Calculated properties

Task: estimate the B3LYP+SOC result for Cu6S4Se4SnW (Imm2, #44).
Answer: energy of mixing from Cu6SnWSe8 and Cu6SnWS8 in the F-43m structure 3.173 meV/atom